DFT results

two-atom system of uncharged Lu and W in free space, ΔE = E_pair − ΣE_atom, lowest electronic state identified by scalar-relativistic LDA (remark: not checked against measurements) => E_int at R = 0.4 Å 9971.9 eV, E_int at R = 0.45 Å 6938.9 eV, E_int at R = 0.5 Å 4887.8 eV, E_int at R = 0.6 Å 2490.3 eV, E_int at R = 0.7 Å 1327.1 eV, E_int at R = 0.8 Å 744.8 eV
two-atom system of uncharged Br and Pt in free space, ΔE = E_pair − ΣE_atom, lowest electronic state identified by scalar-relativistic CCSD(T) (remark: not checked against measurements) => E_int at R = 0.5 Å 3222.2 eV, E_int at R = 0.6 Å 1694.5 eV, E_int at R = 0.7 Å 965.2 eV, E_int at R = 0.8 Å 581.2 eV, E_int at R = 0.9 Å 357.5 eV, E_int at R = 1 Å 221.3 eV
an isolated pair of neutral Ag and Pt atoms, lowest electronic state found, relative to the separate atoms by scalar-relativistic ωB97M-V (remark: not checked against measurements) => E_int at R = 0.9 Å 447.4 eV, E_int at R = 1 Å 278.8 eV
two-atom system of uncharged Sr and Re in free space, ΔE = E_pair − ΣE_atom, lowest electronic state identified by scalar-relativistic Hartree-Fock (remark: not checked against measurements) => E_int at R = 0.8 Å 604.3 eV, E_int at R = 0.9 Å 374.2 eV, E_int at R = 1 Å 236.0 eV
two-atom system of uncharged Sn and Tl in free space, ΔE = E_pair − ΣE_atom, lowest electronic state identified by scalar-relativistic ωB97M-V (remark: not checked against measurements) => E_int at R = 0.4 Å 8775.3 eV, E_int at R = 0.45 Å 6143.7 eV, E_int at R = 0.5 Å 4456.3 eV, E_int at R = 0.6 Å 2512.1 eV, E_int at R = 0.7 Å 1458.7 eV, E_int at R = 0.8 Å 874.0 eV
an isolated pair of neutral O and Cr atoms, lowest electronic state found, relative to the separate atoms by scalar-relativistic ωB97M-V (remark: not checked against measurements) => E_int at R = 0.9 Å 34.97 eV, E_int at R = 1 Å 18.71 eV, E_int at R = 1.1 Å 8.593 eV, E_int at R = 1.2 Å 2.444 eV, E_int at R = 1.3 Å -1.053 eV, E_int at R = 1.4 Å -3.111 eV
two-atom system of uncharged Zn and Ru in free space, ΔE = E_pair − ΣE_atom, lowest electronic state identified by scalar-relativistic r2SCAN (remark: not checked against measurements) => E_int at R = 0.3 Å 8355.7 eV, E_int at R = 0.35 Å 5614.7 eV, E_int at R = 0.4 Å 3885.4 eV, E_int at R = 0.45 Å 2786.5 eV, E_int at R = 0.5 Å 2045.7 eV, E_int at R = 0.6 Å 1069.0 eV
an isolated pair of neutral Mg and W atoms, lowest electronic state found, relative to the separate atoms by scalar-relativistic Hartree-Fock (remark: not checked against measurements; lacks spin-orbit coupling, which matters here) => E_int at R = 1.5 Å 17.74 eV, E_int at R = 1.6 Å 12.75 eV, E_int at R = 1.8 Å 6.703 eV, E_int at R = 2 Å 3.475 eV, E_int at R = 2.2 Å 1.710 eV, E_int at R = 2.4 Å 0.752 eV
two-atom system of uncharged Kr and Cs in free space, ΔE = E_pair − ΣE_atom, lowest electronic state identified by scalar-relativistic PBE0 (remark: not checked against measurements) => E_int at R = 0.7 Å 987.3 eV, E_int at R = 0.8 Å 604.3 eV, E_int at R = 0.9 Å 388.6 eV, E_int at R = 1 Å 262.3 eV, E_int at R = 1.1 Å 183.1 eV, E_int at R = 1.2 Å 129.8 eV
two-atom system of uncharged F and Rb in free space, ΔE = E_pair − ΣE_atom, lowest electronic state identified by scalar-relativistic ωB97M-V (remark: not checked against measurements) => E_int at R = 1.6 Å -0.192 eV, E_int at R = 1.8 Å -3.341 eV
two-atom system of uncharged Te and Pt in free space, ΔE = E_pair − ΣE_atom, lowest electronic state identified by scalar-relativistic PBE0 (remark: not checked against measurements) => E_int at R = 0.9 Å 515.0 eV, E_int at R = 1 Å 325.7 eV, E_int at R = 1.1 Å 208.7 eV
two-atom system of uncharged Ne and Br in free space, ΔE = E_pair − ΣE_atom, lowest electronic state identified by scalar-relativistic ωB97M-V (remark: not checked against measurements) => E_int at R = 2.8 Å 0.030 eV
two-atom system of uncharged Fe and Hf in free space, ΔE = E_pair − ΣE_atom, lowest electronic state identified by scalar-relativistic MP2 (remark: not checked against measurements; lacks spin-orbit coupling, which matters here; far from CCSD(T), as second order isn't enough) => E_int at R = 1.4 Å 4.734 eV, E_int at R = 1.6 Å -6.326 eV
two-atom system of uncharged O and F in free space, ΔE = E_pair − ΣE_atom, lowest electronic state identified by scalar-relativistic ωB97M-V (remark: not checked against measurements; the basis may hold a barely bound electron too tightly) => E_int at R = 0.7 Å 48.01 eV
two-atom system of uncharged Ni and Os in free space, ΔE = E_pair − ΣE_atom, lowest electronic state identified by scalar-relativistic PBE0 (remark: not checked against measurements) => E_int at R = 0.35 Å 7543.2 eV, E_int at R = 0.4 Å 5087.3 eV, E_int at R = 0.45 Å 3554.7 eV, E_int at R = 0.5 Å 2551.0 eV, E_int at R = 0.6 Å 1358.8 eV, E_int at R = 0.7 Å 732.3 eV
two-atom system of uncharged Sr and Cs in free space, ΔE = E_pair − ΣE_atom, lowest electronic state identified by scalar-relativistic MP2 (remark: not checked against measurements) => E_int at R = 1 Å 278.6 eV, E_int at R = 1.1 Å 195.3 eV, E_int at R = 1.2 Å 139.2 eV, E_int at R = 1.3 Å 100.0 eV, E_int at R = 1.4 Å 72.70 eV, E_int at R = 1.5 Å 53.02 eV
two-atom system of uncharged Sr and Pt in free space, ΔE = E_pair − ΣE_atom, lowest electronic state identified by scalar-relativistic r2SCAN (remark: not checked against measurements) => E_int at R = 0.35 Å 10039.7 eV, E_int at R = 0.4 Å 6916.0 eV, E_int at R = 0.45 Å 4861.7 eV, E_int at R = 0.5 Å 3445.6 eV, E_int at R = 0.6 Å 1841.9 eV, E_int at R = 0.7 Å 1065.8 eV
an isolated pair of neutral Na and Ta atoms, lowest electronic state found, relative to the separate atoms by scalar-relativistic CCSD(T) (remark: not checked against measurements; lacks spin-orbit coupling, which matters here; less sure, as one determinant describes the pair poorly) => E_int at R = 1.5 Å 12.42 eV, E_int at R = 1.6 Å 8.582 eV, E_int at R = 1.8 Å 4.338 eV, E_int at R = 2.2 Å 0.875 eV
two-atom system of uncharged Sb and I in free space, ΔE = E_pair − ΣE_atom, lowest electronic state identified by scalar-relativistic CCSD(T) (remark: not checked against measurements) => E_int at R = 2.4 Å -1.488 eV
two-atom system of uncharged Mn and Cu in free space, ΔE = E_pair − ΣE_atom, lowest electronic state identified by scalar-relativistic PBE0 (remark: not checked against measurements) => E_int at R = 1.2 Å 30.82 eV, E_int at R = 1.3 Å 20.03 eV, E_int at R = 1.4 Å 12.48 eV, E_int at R = 1.5 Å 7.633 eV, E_int at R = 1.6 Å 4.493 eV, E_int at R = 1.8 Å 1.046 eV
an isolated pair of neutral O and Au atoms, lowest electronic state found, relative to the separate atoms by scalar-relativistic Hartree-Fock (remark: not checked against measurements) => E_int at R = 0.5 Å 964.7 eV, E_int at R = 0.6 Å 526.5 eV, E_int at R = 0.7 Å 296.6 eV, E_int at R = 0.8 Å 173.8 eV, E_int at R = 0.9 Å 104.9 eV, E_int at R = 1 Å 63.95 eV
an isolated pair of neutral Si and Ba atoms, lowest electronic state found, relative to the separate atoms by scalar-relativistic ωB97M-V (remark: not checked against measurements) => E_int at R = 0.6 Å 838.5 eV, E_int at R = 0.7 Å 508.5 eV, E_int at R = 0.8 Å 321.8 eV, E_int at R = 0.9 Å 215.8 eV, E_int at R = 1 Å 151.3 eV, E_int at R = 1.1 Å 107.2 eV
two-atom system of uncharged Ge and Lu in free space, ΔE = E_pair − ΣE_atom, lowest electronic state identified by scalar-relativistic r2SCAN (remark: not checked against measurements) => E_int at R = 0.8 Å 455.5 eV, E_int at R = 0.9 Å 276.4 eV, E_int at R = 1 Å 173.0 eV, E_int at R = 1.1 Å 109.6 eV, E_int at R = 1.2 Å 69.71 eV, E_int at R = 1.3 Å 44.46 eV
an isolated pair of neutral Cl and K atoms, lowest electronic state found, relative to the separate atoms by scalar-relativistic Hartree-Fock (remark: not checked against measurements) => E_int at R = 1 Å 91.77 eV, E_int at R = 1.1 Å 61.65 eV, E_int at R = 1.2 Å 43.13 eV, E_int at R = 1.3 Å 31.24 eV, E_int at R = 1.4 Å 22.89 eV, E_int at R = 1.5 Å 16.95 eV
two-atom system of uncharged Fe and Re in free space, ΔE = E_pair − ΣE_atom, lowest electronic state identified by scalar-relativistic r2SCAN (remark: not checked against measurements; lacks spin-orbit coupling, which matters here) => E_int at R = 1 Å 128.2 eV, E_int at R = 1.1 Å 74.36 eV, E_int at R = 1.2 Å 42.15 eV, E_int at R = 1.3 Å 23.05 eV, E_int at R = 1.4 Å 11.92 eV, E_int at R = 1.5 Å 5.595 eV
two-atom system of uncharged Mn and Xe in free space, ΔE = E_pair − ΣE_atom, lowest electronic state identified by scalar-relativistic CCSD(T) (remark: not checked against measurements) => E_int at R = 0.45 Å 2892.1 eV, E_int at R = 0.5 Å 2085.2 eV, E_int at R = 0.6 Å 1127.6 eV, E_int at R = 0.7 Å 662.6 eV, E_int at R = 0.8 Å 415.8 eV, E_int at R = 0.9 Å 269.2 eV
two-atom system of uncharged Ba and W in free space, ΔE = E_pair − ΣE_atom, lowest electronic state identified by scalar-relativistic r2SCAN (remark: not checked against measurements; lacks spin-orbit coupling, which matters here) => E_int at R = 2 Å 2.378 eV, E_int at R = 2.2 Å 0.196 eV, E_int at R = 2.4 Å -0.782 eV, E_int at R = 2.6 Å -1.147 eV
two-atom system of uncharged Kr and Sb in free space, ΔE = E_pair − ΣE_atom, lowest electronic state identified by scalar-relativistic ωB97M-V (remark: not checked against measurements) => E_int at R = 3.5 Å 0.078 eV, E_int at R = 3.75 Å 0.021 eV
an isolated pair of neutral Ne and Ir atoms, lowest electronic state found, relative to the separate atoms by scalar-relativistic MP2 (remark: not checked against measurements; lacks spin-orbit coupling, which matters here; less sure, as one determinant describes the pair poorly) => E_int at R = 0.9 Å 133.0 eV, E_int at R = 1 Å 84.05 eV, E_int at R = 2.2 Å 0.737 eV
two-atom system of uncharged H and Na in free space, ΔE = E_pair − ΣE_atom, lowest electronic state identified by scalar-relativistic r2SCAN (remark: not checked against measurements) => E_int at R = 1.2 Å 0.887 eV, E_int at R = 1.3 Å -0.104 eV, E_int at R = 1.4 Å -0.801 eV
an isolated pair of neutral Si and Ti atoms, lowest electronic state found, relative to the separate atoms by scalar-relativistic CCSD(T) (remark: not checked against measurements) => E_int at R = 1.1 Å 44.34 eV, E_int at R = 1.2 Å 27.96 eV, E_int at R = 1.3 Å 17.77 eV, E_int at R = 1.4 Å 11.24 eV, E_int at R = 1.5 Å 6.708 eV, E_int at R = 1.8 Å 0.205 eV
two-atom system of uncharged Si and Ge in free space, ΔE = E_pair − ΣE_atom, lowest electronic state identified by scalar-relativistic PBE0 (remark: not checked against measurements) => E_int at R = 1.1 Å 43.94 eV, E_int at R = 1.2 Å 28.72 eV, E_int at R = 1.3 Å 18.36 eV, E_int at R = 1.4 Å 11.20 eV, E_int at R = 1.5 Å 6.262 eV, E_int at R = 1.6 Å 2.926 eV